Calculated properties

An ordered alloy with Be substituting for 1 of 8 In atoms in InP in F-43m (In7BeP8 (F-43m), uncharged cell, stretched in the [111] direction with all other strains free to relax) was studied in r²SCAN, where its Be-P bond length (most elongated bond of this type) under a tensile strain of 0% equals 2.281 Å, its Be-P bond length (most elongated bond of this type) under a tensile strain of 1% equals 2.301 Å, its Be-P bond length (most elongated bond of this type) under a tensile strain of 2.5% equals 2.333 Å, its Be-P bond length (most elongated bond of this type) under a tensile strain of 5% equals 2.407 Å, its Be-P bond length (most elongated bond of this type) under a tensile strain of 7.5% equals 2.541 Å and its Be-P bond length (most elongated bond of this type) under a tensile strain of 8.8% equals 2.706 Å.